Calculated properties

| formula | case | functional | remark | E_sol(Ce) per Ce, fluorite CeO2 absorbed, monoclinic ZrO2 expelled [eV per Ce] |
|---|---|---|---|---|
| unsupported 6-cation-layer ZrO2 (101) slab cleaved from the tetragonal P42/nmc phase | indexed on a 3.6 × 3.6 × 5.2 Å cell, clean surfaces, 1 Ce substituting for Zr per 45 Å² cell, dopants in the surface cation layer | one-shot HSE06 on r2SCAN+rVV10 orbitals and geometries | not checked against measurements | -0.656 |